{"compound": "4H-carborundum", "system": "P-B pair (PSi–BC), 4H polytype, charge 0, on the C site with 4 Si at 1.89 Å and the Si site with 4 C at 1.88 to 1.89 Å, atom: C with 1 P at 1.84 Å and 3 Si at 1.91 to 1.92 Å, 1.8 Å from the defect", "method": "r2SCAN meta-GGA", "Bader charge of C (ground state) [e]": -2.48, "change in the Bader charge of C (from the perfect crystal) [e]": 0.25}
{"compound": "amorphous In-Zn mixed oxide with a molar In-to-Zn ratio of 1:5", "system": "O atom (neighbours Zn at 1.93 Å (which has 4 O), Zn at 1.93 Å (4 O), In at 2.01 Å (4 O); 2.78 Å from the defect) at an O vacancy holding one H (charge +1; as H on metal; the missing O was bonded to 3 In; nearest metals In at 2.1 Å, In at 2.2 Å, In at 2.9 Å, In at 3.5 Å and Zn at 3.6 Å)", "method": "r2SCAN meta-GGA", "remark": "not checked against measurements; a learned potential made the glass; without the cell's charged background, about 0.2 eV higher per unit of positive charge; with the core hole its sign may differ", "initial-state O 1s binding-energy shift (relative to its element's mean in the defect-free film) [eV]": -0.03, "initial-state O 1s binding-energy shift (relative to the same atom without the defect) [eV]": 0.47}
{"compound": "gas-phase dissociative ionization e⁻ + Hf(OMe)4(CO) → Hf(OMe)4⁺ + CO + 2 e⁻", "method": "PBE0-D3(BJ)//ωB97X-D3(BJ)", "remark": "not checked against measurements", "thermochemical threshold energy at 0 K [eV]": 9.05}
{"compound": "the gas-phase dissociative electron attachment e⁻ + ZnFCl → ZnF⁻ + Cl", "method": "PBE0-D3(BJ)//ωB97X-D3(BJ)", "remark": "not checked against measurements", "thermochemical threshold energy at 0 K [eV]": 2.43}
{"compound": "(2×2)-O_fcc/Ir(111) at θ_O = 0.25", "system": "surface Ir atom (bonded to H and 9 Ir; 1.2 Å below the adsorbate-free surface's top heavy atom) beside reacted PH3 (split into HP (on Ir and O), OH (with O from the slab, with no bond to the surface) and H (on Ir)), at a coverage of 0.98/nm²", "method": "RPBE ΔSCF on r2SCAN+rVV10 geometries", "remark": "its lab check passed, but had no case like this; other products may be lower", "core-level Ir 4f7/2 binding energy (from the Fermi level, calibrated to one measured line) [eV]": 60.21, "core-level Ir 4f7/2 binding-energy shift (relative to the substrate's own line) [eV]": -0.60}
{"compound": "gas-phase reaction PtI4 → PtI3 + I", "method": "ωB97M-V//PBE0-D3(BJ)", "remark": "not checked against measurements; spin-contaminated; the program warned about an electronic state; a species has a lower, rearranged form", "bond dissociation enthalpy at 298 K [kJ/mol]": 123.8, "Gibbs energy of reaction at 298 K and 1 bar [kJ/mol]": 83, "Gibbs energy of reaction at 500 K and 1 bar [kJ/mol]": 54, "Gibbs energy of reaction at 700 K and 1 bar [kJ/mol]": 25}
{"compound": "H2S adsorbed on bare Ag(111)", "system": "coverage 0.87 per nm², intact", "method": "vdW-DF2", "remark": "the same calculation in r2SCAN+rVV10 missed its lab check", "adsorption energy (negative if bound) [eV]": -0.24}
{"compound": "N-incorporated SiO2 on Si(110)", "system": "Si atom (bonded to 1 O at 1.62 Å, 1 N at 1.75 Å and 2 Si at 2.30 to 2.38 Å; 1.8 Å from the defect's centre; 0.8 Å into the Si from the interface) at an N dangling bond (backed by two Si) (charge 0; spin moment 1 μB; 0.2 Å into the Si from the interface) in a stack", "method": "PBEsol ΔSCF on HSE06 geometries", "remark": "atoms' shifts narrowly missed their lab check; one small model of the interface; the defect has rebonded away from its first site; the frozen core made Si's shifts 12% too large in test molecules", "initial-state part of the Si 2p shift (relative to the same atom without the defect) [eV]": 0.52, "final-state (screening) part of the Si 2p shift (relative to the same atom without the defect) [eV]": 0.19}